Computed values

Q: What does r2SCAN on HSE06 geometries give for a defect pair of a vacancy on the Al sublattice and a substitutional Ga impurity at the Al site in 2H-aluminum nitride (charge 0, spin 3/2, about Cs symmetry, nucleus: N with 2 Al at 1.86 Å and 1 Ga at 1.92 Å, 3.44 Å from the atom with the most spin)?
A: The quadrupole coupling eQVzz/h of ¹⁴N is 4.05 MHz and the net spin on the atom (in its Voronoi cell) is 0.680 electrons.

Task: estimate the HSE06 on r2SCAN geometries result for an O atom (neighbours Zn at 1.95 Å (which has 3 O), Zn at 1.96 Å (4 O), Zn at 1.98 Å (5 O), Zn at 1.99 Å (4 O); 2.65 Å from the defect) at an O vacancy (charge 0; the missing O was bonded to 1 Ga and 3 Zn; nearest metals Zn at 1.4 Å, Ga at 1.7 Å, Zn at 1.9 Å, Zn at 2.4 Å and Zn at 3.4 Å) in amorphous Ga-Zn oxide (Ga:Zn = 1:2) (remark: such values missed their lab check; a learned potential made the glass).
Answer: quadrupole coupling C_Q of ¹⁷O -2.56 MHz and field-gradient asymmetry η 0.35

Task: estimate the PBEsol (partly with r2SCAN force constants) + T-matrix result for substitutional Er in diamond cubic silicon (Fd-3m) (defect charge -1, Er relaxes away from the ideal site) (remark: not checked against measurements; from a small supercell, whose images affect the defect strongly; rough, as it relaxed to another structure than r2SCAN's; that move may be an artifact of one k-point; rough, as its distortion may be an artifact of one k-point).
Answer: lowest resonant phonon-scattering frequency (sharp or broad, from the scattering phase shifts) 1.1 THz

Task: estimate the PBEsol result for wz-ZnS (stress-free, lowest unconstrained path found for polarization reversal in 48 formula units) (remark: not checked against measurements).
Answer: switching barrier 80.9 meV per formula unit

Task: estimate the binary-encounter-Bethe (BEB) theory on G0W0 levels//ωB97X-D3(BJ) result for gaseous La(iPr-fmd) (name: (N,N'-diisopropylformamidinato)lanthanum) (remark: not checked against measurements; a ground state's spin is unsure).
Answer: peak total electron-impact ionization cross section 33.2 Å² and electron energy at the peak of the ionization cross section 64 eV

Task: estimate the r2SCAN result for B at the Σ5 (210)/[001] symmetric tilt GB in body-centred cubic W (1 solute atom per 0.90 nm²) (remark: not checked against measurements; may depend strongly on the coverage; the fracture surfaces are metastable).
Answer: free-surface segregation energy from an interstitial site in bulk W (negative if bound) (solute left where the cleavage finds it) -3.69 eV

Task: estimate the r2SCAN+rVV10 result for a substitutional Ru impurity at the Mg site in CdMg$_3$Te$_4$ (P-43m) (atomically ordered alloy) (remark: this charge state isn't settled).
Answer: Bader charge of the Ru atom (defect charge 0) 0.40 e

Task: estimate the ωB97M-V//ωB97X-D3(BJ) result for the gas-phase dissociation CoCp(CO)(NCMe) → Co(CO)(NCMe) + Cp (NCMe: acetonitrile) (remark: not checked against measurements; a ground state's spin is unsure).
Answer: bond dissociation energy at 0 K 2.70 eV

Task: estimate the LAK ΔSCF on r2SCAN geometries result for the O atom (of those within 4 Å) whose 1s level changes most at interstitial H (charge -1) in Ga$_2$O$_3$ (amorphous) (remark: not checked against measurements; a learned potential made the glass; some sites aren't minima in HSE06; some sites include a lasting rearrangement of the glass; most sites probably have a lower form).
Answer: scatter (1σ) of the core-level O 1s binding-energy shift (over 33 sites) 0.48 eV

Q: What does r2SCAN on HSE06 geometries give for a substitutional Pd impurity at the Zr site in monoclinic zirconia (P2$_1$/c) (charge -1, spin 1/2, about C1 symmetry, nucleus: Zr with 7 O at 2.00 to 2.32 Å, 3.94 Å from the atom with the most spin) (remark: not checked against measurements)?
A: The quadrupole coupling eQVzz/h of ⁹¹Zr is -31.1 MHz.

Q: What does r2SCAN on HSE06 geometries give for a defect pair of substitutional Mg and substitutional Al in C (carbon) (Fd-3m) (charge 0, spin 1/2, about Cs symmetry, nucleus: C with 3 C at 1.50 to 1.53 Å and 1 Al at 1.93 Å, with the most spin, mean of 2 alike)?
A: The net spin on the atom (in its Voronoi cell) is 0.210 electrons.

Task: estimate the r2SCAN+rVV10 result for a gain peak (mostly the C-C stretch of CH bonded to two C and Ru) in the infrared difference spectrum (after less before, reacting groups only, field normal to the surface, 20 cm-1 line width) of the step O-H* + Ru(EtCp)(dmpd) → O-Ru(EtCp)* + Hdmpd (dmpd = 2,4-dimethylpentadienyl) on hydroxylated monoclinic HfO$_2$(-111) slab carrying 2.3 bridging and 2.3 terminal OH groups per square nanometer (computational cell 1.3 nm² in area) (remark: not checked against measurements; the product may have lower forms).
Answer: infrared intensity gained (per cell, as that of one line of the same height) 1.2 km/mol